Simulation summary

Task: estimate the DFT-r2SCAN result for a Sn-on-Sb substitution (site 4 of 4) in HgGa4Sb4Se [Cm] (1-in-12 replacement).
Answer: computed gap between the highest occupied and lowest unoccupied levels 0.000 eV

Q: What does PBE0@PBE give for a neutral Te vacancy (site 4 of 4) in Cd5STe4 [Cm] (30-atom cell)?
A: The computed gap between the highest occupied and lowest unoccupied levels is 1.700 eV.